vdW-DF2 gives the (100) surface of orthorhombic HfMoGe (Pnma) (slab thickness = 3.5 Å) a density of states within about 0.2 eV of the Fermi level of 0.997 states/eV per atom.

PBEsol predicts that the (110) surface of MoIr3Al2 (P4/mmm) (6.1 Å film) has a density of states within about 0.2 eV of the Fermi level of 0.734 states/eV per atom.

HSE06 predicts that trigonal ZrNb3CN3 (P3m1) has a density of states within about 0.2 eV of the Fermi level of 0.357 states/eV per atom.

HSE12s gives the (0001) surface of rhombohedral Ni2AgSn4 (R-3m) (slab thickness = 8.8 Å) a density of states within about 0.2 eV of the Fermi level of 0.563 states/eV per atom.

mBEEF predicts that the (110) surface of tetragonal Mg4ZrAg5 (P4/mmm) (slab thickness = 9.0 Å) (remark: doubtful) has a density of states within about 0.2 eV of the Fermi level of 0.582 states/eV per atom.

HSE06 predicts that the (10-10) surface of trigonal Ca2Cu4SiGe (P-3m1) (slab thickness = 10.6 Å) (remark: doubtful) has a density of states within about 0.2 eV of the Fermi level of 0.300 states/eV per atom.

r²SCAN predicts that the (10-10) surface of hexagonal Sc3RhPd2Ga3 (P-62m) (slab thickness = 6.3 Å) has a density of states within about 0.2 eV of the Fermi level of 0.789 states/eV per atom.

PBEsol predicts that the (0001) surface of hexagonal Ti4Co3 (P6_3/m) (slab thickness = 4.2 Å) has a density of states within about 0.2 eV of the Fermi level of 1.014 states/eV per atom.

HSE06 gives the (010) surface of orthorhombic CaNi2P4 (Fddd) (slab thickness = 6.9 Å) a density of states within about 0.2 eV of the Fermi level of 0.317 states/eV per atom.

PBEsol predicts that the (100) surface of orthorhombic RhPtGe2 (Pmn2_1) (slab thickness = 9.1 Å) has a density of states within about 0.2 eV of the Fermi level of 0.503 states/eV per atom.

LDA predicts that the (100) surface of tetragonal Ti2PtNi2 (P4/mbm) (slab thickness = 6.7 Å) has a density of states within about 0.2 eV of the Fermi level of 0.895 states/eV per atom.

PBEsol predicts that orthorhombic HfTiAuN (Cmcm) has a density of states within about 0.2 eV of the Fermi level of 0.316 states/eV per atom.

PBEsol gives orthorhombic Sr3Al2SnGe (Imm2) a density of states within about 0.2 eV of the Fermi level of 0.303 states/eV per atom, a shear modulus (Hill average) of 28.81 GPa, a Young's modulus (Hill average) of 70.11 GPa, a Poisson's ratio (Hill average) of 0.217, a longitudinal speed of sound in a polycrystal of 4.391 km/s and a transverse speed of sound in a polycrystal of 2.641 km/s.

r²SCAN predicts that the (110) surface of NiAl5 (P4/mmm) (5.9 Å film) (remark: doubtful) has a density of states within about 0.2 eV of the Fermi level of 0.440 states/eV per atom.

PBEsol gives the (100) surface of orthorhombic Pt5Ag (Cmmm) (slab thickness = 7.9 Å) a density of states within about 0.2 eV of the Fermi level of 1.354 states/eV per atom.

PBEsol predicts that the (001) surface of orthorhombic AgInBi (Immm) (slab thickness = 17.6 Å) (remark: doubtful) has a density of states within about 0.2 eV of the Fermi level of 0.420 states/eV per atom.

r²SCAN predicts that the (100) surface of LaCuAuGe2 (I-4m2) (6.4 Å film) has a density of states within about 0.2 eV of the Fermi level of 0.524 states/eV per atom.

r²SCAN+rVV10 predicts that the (010) surface of orthorhombic Mg5VRh6 (Cmmm) (slab thickness = 19.4 Å) has a density of states within about 0.2 eV of the Fermi level of 0.431 states/eV per atom.

MGGAC gives the (100) surface of tetragonal ScFeC2 (P4/nmm) (slab thickness = 9.9 Å) a density of states within about 0.2 eV of the Fermi level of 0.309 states/eV per atom, a spin polarisation near the Fermi level of -19.67 % and a largest spin moment on one atom of 2.958 μB.

HISS predicts that a (100)-oriented slab of AgCu4Al2 (ca. 8 Å thick, in the ordered crystal's own setting, outermost Ag sites occupied by Ir) has a density of states within about 0.2 eV of the Fermi level of 0.320 states/eV per atom.

r²SCAN+rVV10 predicts that the (001) surface of tetragonal Au2Cu (I4/mmm) (slab thickness = 5.7 Å) has a density of states within about 0.2 eV of the Fermi level of 0.272 states/eV per atom.

HSE06 gives the (001) surface of monoclinic Pd5S2 (C2/c) (slab thickness = 5.3 Å) a density of states within about 0.2 eV of the Fermi level of 0.394 states/eV per atom.

rMS-RPBEl gives the (110) surface of monoclinic CaMgAuIn (C2/m) (slab thickness = 4.1 Å) (remark: doubtful) a density of states within about 0.2 eV of the Fermi level of 0.710 states/eV per atom.

PBEsol gives a (10-10)-oriented slab of Ca2MgIn6 (thickness t ≈ 11 Å (ordered-cell indices)) a density of states within about 0.2 eV of the Fermi level of 0.403 states/eV per atom.

PBEsol gives the (110) surface of Zr3Pd5 (P4/mmm) (12.2 Å film) a density of states within about 0.2 eV of the Fermi level of 0.658 states/eV per atom.

MVS gives the (001) surface of orthorhombic Zr2AuC (Cmcm) (slab thickness = 9.3 Å) a density of states within about 0.2 eV of the Fermi level of 0.717 states/eV per atom.

PBEsol predicts that the (110) surface of tetragonal Sc4Zr (I4/m) (slab thickness = 10.1 Å) has a density of states within about 0.2 eV of the Fermi level of 1.521 states/eV per atom.

r²SCAN+SOC predicts that the (10-10) surface of hexagonal ZrTiSn (P-62m) (slab thickness = 19.3 Å) has a density of states within about 0.2 eV of the Fermi level of 0.853 states/eV per atom.

r²SCAN+SOC gives the (110) surface of TiTaIr2 (P4/mmm) (6.1 Å film) a density of states within about 0.2 eV of the Fermi level of 0.814 states/eV per atom.

PBEsol predicts that the (110) surface of tetragonal HfZrMoZn (P4mm) (slab thickness = 4.8 Å) has a density of states within about 0.2 eV of the Fermi level of 0.895 states/eV per atom.

PBEsol gives the (010) surface of Pd6Ag5Bi (Cmmm) (18.7 Å film) a density of states within about 0.2 eV of the Fermi level of 0.324 states/eV per atom.

r²SCAN predicts that the (11-20) surface of rhombohedral PdAl4Si (R-3m) (slab thickness = 4.2 Å) (remark: doubtful) has a density of states within about 0.2 eV of the Fermi level of 0.402 states/eV per atom.